- RbKCl2 (space group P4/mmm), +1% uniaxial strain along [100]: PBE softest optical mode frequency at q = 0 (negative if unstable) 49.07 cm-1, ⟨ε∞⟩ 2.274, isotropically averaged refractive index n(λ → ∞) 1.508
- marcasite-type RuAs₂, (001)-plane biaxial strain: +1.6%: PBEsol softest optical mode frequency at q = 0 (negative if unstable) 125.9 cm-1
- Cu3Au-type AuAg₃: LDA softest optical mode frequency at q = 0 (negative if unstable) 110.2 cm-1
- In4AlN2Sb3 (space group R3m): PBE softest optical mode frequency at q = 0 (negative if unstable) 22.00 cm-1
- Ge₃C (space group P2₁/m, monoclinic): PET-OMAD-S (machine-learned potential) softest optical mode frequency at q = 0 (negative if unstable) -585.9 cm-1
- SiO₂ (space group I4₁/amd, tetragonal): PBE softest optical mode frequency at q = 0 (negative if unstable) 332.6 cm-1, ⟨ε∞⟩ 3.256, isotropically averaged refractive index n(λ → ∞) 1.804, extraordinary minus ordinary refractive index 0.017 [experimental value: SiO2 (amorphous, fused silica): refractive index 1.484 (at 313.2 nm); SiO2 (quartz (amethyst), P3121): size of the birefringence 0.009 (single crystal); SiO2 (α-quartz, P3121): electronic permittivity 2.4]
- fluorite-type PtAl2 (space group Fm-3m): PBEsol softest optical mode frequency at q = 0 (negative if unstable) 238.6 cm-1
- Fe-Ni compound FeNi (space group P4/mmm, tetragonal), with the lattice vectors of FePd: PBE softest optical mode frequency at q = 0 (negative if unstable) 134.1 cm-1
- Al2S3 (space group R-3c): PBE softest optical mode frequency at q = 0 (negative if unstable) 163.1 cm-1
- ordered Mg₀.₅Cd₀.₅S (space group R3m, rhombohedral), (0001)-plane biaxial strain: -1%: PBEsol softest optical mode frequency at q = 0 (negative if unstable) 56.34 cm-1
- ordered GaSe₀.₂₅S₀.₇₅ (space group P3m1, trigonal): PBE+D3(BJ) softest optical mode frequency at q = 0 (negative if unstable) 21.01 cm-1, ⟨ε∞⟩ 6.846, isotropically averaged refractive index n(λ → ∞) 2.616
- ordered Sb₂S₁.₅Se₀.₅Te, sheet, ε = +4% along the shortest lattice translation, zero transverse strain: PBEsol softest optical mode frequency at q = 0 (negative if unstable) -41.51 cm-1